{"compound": "bare β-Ga2O3 (010) surface", "system": "surface Ga atom (bonded to 3 O, and to Mo of the adsorbate; level with the adsorbate-free surface's top heavy atom) beside intact adsorbed Mo(CO)6, coverage 0.73 × 10¹⁴ cm⁻²", "method": "HSE06 ΔSCF on r2SCAN+rVV10 geometries", "remark": "its lab check passed, but had no case like this; the surface is metastable, as it has a lower form", "core-level Ga 2p3/2 binding-energy shift (relative to the substrate's own line) [eV]": 0.78}
{"compound": "GaN(10-10), with one NH2 on each top Ga and one H on each top N", "system": "Ga atom (in CH5GaN; bonded to N and C, and to 2 N of the surface) of the adsorbed product of the step N-GaMe2* + NH3 → N-GaMe(NH2)* + CH4 (earlier: GaMe3 binds at N-H and loses Me as CH4), coverage 1.01 per nm²", "method": "PBEsol ΔSCF on r2SCAN+rVV10 geometries", "remark": "not checked against measurements; the product may have lower forms", "core-level Ga 2p3/2 binding-energy shift (relative to Ga bonded to 3 C in gaseous GaMe3) [eV]": -2.15}